Computed values

We ran r2SCAN on W$_{2}$MoO$_{9}$ (tungsten molybdenum oxide) (Cmmm, orthorhombic) (-1.5% biaxial strain in the (001) plane) (remark: doubtful) and found that its harmonic mean of the directional hole effective masses is 1.813 m_e.
When RuV$_{2}$NbO$_{8}$ (ruthenium vanadium niobium oxide) (Cm, monoclinic) (+2.25% uniaxial strain along [001]) is calculated with PBE, the magnetic moment is 0.1 μ_B/atom.
When ordered Mg$_{0.5}$Hg$_{0.5}$Se$_{5}$ (C2/m, monoclinic) is calculated with SevenNet-l3i5 (machine-learned potential), the V/N is 28 Å3/atom.
We ran r2SCAN+rVV10 on Sn2PtS5Se (P3m1) (+1% uniaxial strain along [0001]) and found that its theoretical band gap is 0.7 eV.
We ran MACE-MPA-0 (machine-learned potential) on AuScGa$_{2}$ intermetallic (Fm-3m, cubic) and found that its V/N is 18 Å3/atom.
We ran SevenNet-0+D3(BJ) (machine-learned potential) on LiAsO2 (P3m1) and found that its minimum optical phonon frequency ω$_{min}$ at the Γ point (imaginary modes negative) is -189.2 1/cm.
We ran PBE on CsLuSn$_{2}$O$_{6}$ (cesium lutetium tin oxide) (I-42m, tetragonal) and found that its electron effective mass m* is 0.15 m_e.
When ordered Sn$_{0.5}$Ge$_{0.5}$Se (P4/mmm, tetragonal) is calculated with PBE (remark: doubtful), the elastic stiffness constant C$_{44}$ is 22.26 GPa, the Poisson's ratio ν$_{H}$ in the Hill approximation is 0.230, the aggregate compressional wave velocity V$_{P}$ is 4.194 km/s, the transverse acoustic velocity v$_{T}$ in polycrystalline form is 2.485 km/s and the Debye temperature Θ$_{D}$ from the average sound velocity is 277.9 K.
When ordered Hf$_{0.5}$Zr$_{0.25}$Ti$_{0.25}$O$_{2}$ (P-42m, tetragonal) (+2.4% biaxial strain in the (001) plane) is calculated with PW91 (remark: doubtful), the harmonic mean of the directional hole effective masses is 1.931 m_e.
When wurtzite InAs (-3% biaxial strain in the (0001) plane) is calculated with GFN1-xTB (tight binding), the strain energy per atom is 13.57 meV/atom and the average in-plane normal stress (+ tensile, − compressive) is -2.601 GPa.
When Al2AsSb (P-4m2) is calculated with MACE-MPA-0 (machine-learned potential), the minimum optical phonon frequency ω$_{min}$ at the Γ point (imaginary modes negative) is 81.50 1/cm.
When AuCuSn$_{2}$ intermetallic (C2/m, monoclinic) (-1% uniaxial strain along [001]) is calculated with PBEsol, the electronic DOS in a window of about ±0.4 eV centered on the Fermi energy is 0.366 states/eV per atom.
We ran rev-vdW-DF2 on Ge$_{2}$BiSbTe$_{5}$ (R3m, rhombohedral) (+1.6% biaxial strain in the (0001) plane) and found that its V/N is 32 Å3/atom.
When BaBeS$_{2}$ (barium beryllium sulfide) (P3m1, trigonal) is calculated with PET-OMat-S+D3(BJ) (machine-learned potential), the minimum optical phonon frequency ω$_{min}$ at the Γ point (imaginary modes negative) is 48.44 1/cm.
We ran PBE on Zn$_{3}$InAlO$_{6}$ (zinc indium aluminum oxide) (R3m, rhombohedral) (-1% biaxial strain in the (0001) plane) and found that its strain energy per atom is 2.023 meV/atom and its average in-plane normal stress (+ tensile, − compressive) is -2.569 GPa.
We ran PBEsol on Fe$_{5}$Co$_{2}$ intermetallic (Fmmm, orthorhombic) (+1.6% biaxial strain in the (001) plane) and found that its theoretical band gap is 0.0 eV.
We ran PBE+D3 on AlBNAs (P-6m2, hexagonal) (-0.5% biaxial strain in the (0001) plane) and found that its strain energy per atom is 1.260 meV/atom and its average in-plane normal stress (+ tensile, − compressive) is -2.602 GPa.
When Ba$_{2}$CuS$_{3}$ (barium copper sulfide) (P-6, hexagonal) is calculated with PBE, the ρ is 3.385 g/cm3, the average nearest-neighbor distance ⟨d$_{NN}$⟩ is 2.509 Å, the unit-cell parameter a is 7.254 Å, the unit-cell edge length c is 4.676 Å and the avg. 1NN shell distance (S site) is 2.222 Å.
We ran GFN1-xTB (tight binding) on GeSi6C7 (R3m) and found that its electronic DOS in a window of about ±0.4 eV centered on the Fermi energy is 0.224 states/eV per atom.
When NbMoS$_{4}$ (niobium molybdenum sulfide) (P-3m1, trigonal) (-0.8% biaxial strain in the (0001) plane) is calculated with r2SCAN+D3(BJ) (remark: doubtful: the average over energy may be far from the value at the Fermi level itself, and can even change the other way), the electronic DOS in a window of about ±0.4 eV centered on the Fermi energy is 0.338 states/eV per atom.
We ran SevenNet-0 (machine-learned potential) on ordered In$_{0.75}$Al$_{0.25}$P (P-43m, cubic) (-2.4% biaxial strain in the (001) plane) and found that its V/N is 24 Å3/atom.
When Ni (Fm-3m) is calculated with MS2, the magnetic moment is 0.7 μ_B/atom. When it is measured, the saturation moment per atom is 0.6 μB (bulk).
We ran PBE on TiN (titanium nitride) (Fm-3m, cubic) (on the lattice of HfN) and found that its bulk modulus B is 114 GPa. Measurements on unstrained TiN (Fm-3m) find a bulk modulus of 292 GPa.
When AgIn intermetallic (P4/mmm, tetragonal) (+1.2% biaxial strain in the (001) plane) is calculated with LDA, the electronic DOS in a window of about ±0.2 eV centered on the Fermi energy is 0.341 states/eV per atom, the mean carrier speed at the Fermi energy is 11.66 10⁵ m/s, the strain energy per atom is 2.202 meV/atom and the average in-plane normal stress (+ tensile, − compressive) is 1.511 GPa.
We ran MACE-MPA-0 (machine-learned potential) on ordered MnGa$_{0.5}$Al$_{0.5}$Pb (P4mm, tetragonal) and found that its G$_{H}$ is 20.79 GPa, its Hill Young's modulus E$_{H}$ is 52.38 GPa, its elastic stiffness constant C$_{11}$ is 76.35 GPa, its elastic stiffness constant C$_{12}$ is 18.70 GPa, its elastic stiffness constant C$_{13}$ is 24.68 GPa and its elastic stiffness constant C$_{33}$ is 45.31 GPa.
When MnAl$_{2}$Te$_{4}$ (manganese aluminum telluride) (Fmm2, orthorhombic) (-1.6% biaxial strain in the (001) plane) is calculated with PBE, the max. atomic spin moment m$_{s}$ is 4.577 μ_B.
We ran PBEsol on ordered MgS$_{0.5}$Te$_{0.5}$ (P3m1, trigonal) (+2% biaxial strain in the (0001) plane) and found that its V/N is 28 Å3/atom.
When Ti$_{3}$PtSi$_{4}$ (titanium platinum silicide) (P2$_{1}$/m, monoclinic) is calculated with PBE, the shortest bond length from Ti to its first coordination sphere is 2.504 Å and the largest Ti–ligand distance in the first coordination shell is 2.885 Å.
When La$_{4}$N$_{2}$O$_{3}$ (P-6m2, hexagonal) (at 1.5 GPa) is calculated with PBE (remark: doubtful: the gap is so narrow that the bands may be crossed or inverted), the theoretical direct band gap is 0.064 eV.
When Sc$_{4}$Te (scandium telluride) (P-42$_{1}$c, tetragonal) is calculated with PBEsol, the ρ is 4.279 g/cm3, the average nearest-neighbor distance ⟨d$_{NN}$⟩ is 2.864 Å, the unit-cell parameter a is 5.958 Å, the unit-cell edge length c is 6.721 Å and the average of the 7 shortest interatomic distances from the Sc site is 3.119 Å.
When HgZn2PAs (P4mm) is calculated with LDA (VWN), the electronic DOS in a window of about ±0.2 eV centered on the Fermi energy is 0.424 states/eV per atom.
We ran r2SCAN on Li$_{2}$VNbO$_{6}$ (lithium vanadium niobium oxide) (Fm-3m, cubic) (remark: doubtful) and found that its electron effective mass m* is 0.44 m_e.